Crystal  Space group  System  Theory  Shortest distance between the two W atoms [Å]
tetragonal Co8Al7W  I4/mmm, #139  dopants close together  DFT (r2SCAN)  2.983